First-principles data

In experiments on GdRh (phase not stated), the saturation moment per atom is 3.3 μB (4.2 K). Within LAK, GdRh (space group Pm-3m) is found to have a magnetization M of 3.46 Bohr magnetons per atom.